DFT results

| Crystal | System | Functional | Remark | Result |
|---|---|---|---|---|
| clean Mo(110) surface | tricarbonyl(cycloheptatriene)molybdenum adsorbed on a full inhibitor layer of pyridine (bound by pyridine → C5H4N* + ½ H2; 4.6 per nm²), less one molecule per cell,, 1.54 nm² surface unit cell, gas-phase pressure of 10 Pa | transition-state theory on rev-vdW-DF2//r2SCAN+rVV10 | not checked against measurements; with estimated vibrations | common logarithm of the fraction of sites occupied by the intact molecule at equilibrium at 250 °C, disregarding reactions -8.4 |
| a-SiO₂ with a surface OH coverage of 4.1 per nm² | SiH3(NSi2H6) adsorbed, 1.45 nm² surface unit cell, gas-phase pressure of 10 Pa | transition-state theory on rev-vdW-DF2//r2SCAN+rVV10 | not checked against measurements; one patch of a glass that a learned potential made; the slab has a lower form | common logarithm of the fraction of sites occupied by the intact molecule at equilibrium at 250 °C, disregarding reactions -7.8 |
| clean Ru(0001) surface | MoCl5 adsorbed on a full inhibitor layer of ethanol (bound by EtOH → C2H5O* + ½ H2; 5.7 per nm²), less one molecule per cell,, 1.57 nm² surface unit cell, gas-phase pressure of 10 Pa | transition-state theory on optB88-vdW//r2SCAN+rVV10 | not checked against measurements; the inhibitors move aside, over an unknown barrier; with estimated vibrations | common logarithm of the fraction of sites occupied by the intact molecule at equilibrium at 400 °C, disregarding reactions 0.0 |
| a-Al₂O₃ with a surface OH coverage of 7.2 per nm² | pyrrole adsorbed, 1.11 nm² surface unit cell, gas-phase pressure of 10 Pa | transition-state theory on optB88-vdW//r2SCAN+rVV10 | not checked against measurements; includes a surface proton's move; one patch of a glass that a learned potential made; the slab has a lower form | common logarithm of the fraction of sites occupied by the intact molecule at equilibrium at 250 °C, disregarding reactions -3.2 |
| bare Cu(111) | RuO4 adsorbed on a full inhibitor layer of ethanethiol (bound by EtSH → C2H5S* + ½ H2; 6.1 per nm²), 1.48 nm² cell, gas at 10 Pa | transition-state theory on r2SCAN+rVV10 | not checked against measurements; each molecule is taken to wait as the bound ion; the adsorbed precursor is ionized, so this holds only at about one per cell; with estimated vibrations | common logarithm of the fraction of sites occupied by the intact molecule at equilibrium at 250 °C, disregarding reactions -2.0 |
| clean W(110) surface | isopropoxodimethylaluminium adsorbed on a full inhibitor layer of acetic acid (bound by AcOH → C2H3O2* + ½ H2; 7.4 per nm²), 1.48 nm² surface unit cell, gas-phase pressure of 10 Pa | transition-state theory on r2SCAN+rVV10 | not checked against measurements; with estimated vibrations | common logarithm of the fraction of sites occupied by the intact molecule at equilibrium at 250 °C, disregarding reactions -1.0 |
| Si0.5Ge0.5(100)-(2×1), with one H on each dimer atom | SiH4 adsorbed, 1.22 nm² cell, gas at 10 Pa | transition-state theory on HSE06-D3(BJ)//r2SCAN+rVV10 | not checked against measurements; one random arrangement of the alloy | common logarithm of the fraction of sites occupied by the intact molecule at equilibrium at 250 °C, disregarding reactions -7.2 |
| clean TiN (100) facet | tricarbonyl(2,3-dimethylbutadiene)ruthenium adsorbed on a full inhibitor layer of butanal (bound by butanal → C4H7O* + ½ H2; 5.6 per nm²), 1.78 nm² surface unit cell, gas-phase pressure of 10 Pa | transition-state theory on rev-vdW-DF2//r2SCAN+rVV10 | not checked against measurements; with estimated vibrations | common logarithm of the fraction of sites occupied by the intact molecule at equilibrium at 250 °C, disregarding reactions -9.9 |
| bare amorphous HfO2 | (dimethylamino)trimethylsilane adsorbed, 1.19 nm² cell, gas at 10 Pa | transition-state theory on ωB97M-V//r2SCAN+rVV10 | not checked against measurements; one patch of a glass that a learned potential made | common logarithm of the fraction of sites occupied by the intact molecule at equilibrium at 250 °C, disregarding reactions 0.0 |
| amorphous TiO2 with 4.1 OH per nm², carrying the product of O-H* + MoO2Cl2 → O-MoO2Cl* + HCl | H2 adsorbed, 1.46 nm² cell, gas at 10 Pa | transition-state theory on optB88-vdW//r2SCAN+rVV10 | not checked against measurements; one patch of a glass that a learned potential made; the precursor's own reaction is doubtful | common logarithm of the fraction of sites occupied by the intact molecule at equilibrium at 250 °C, disregarding reactions -7.0 |
| β-phase Si₃N₄(0001) covered by 6.0 OH and 6.0 NH per nm² | acetylacetone (enol) adsorbed, 1.50 nm² surface unit cell, gas-phase pressure of 10 Pa | transition-state theory on HSE06-D3(BJ)//r2SCAN+rVV10 | not checked against measurements; the slab has a lower form | common logarithm of the fraction of sites occupied by the intact molecule at equilibrium at 250 °C, disregarding reactions -6.4 |
| hydroxylated ZrO₂(-111) in the monoclinic phase, with 4.5 bridging OH/nm² | tricarbonyl(trimethylenemethane)ruthenium adsorbed on a full inhibitor layer of acetic acid (bound by AcOH + OH* → C2H3O2* + H2O; 4.5 per nm²), less one molecule per cell,, 1.33 nm² surface unit cell, gas-phase pressure of 10 Pa | transition-state theory on r2SCAN+rVV10 | not checked against measurements; with estimated vibrations | common logarithm of the fraction of sites occupied by the intact molecule at equilibrium at 250 °C, disregarding reactions -5.7 |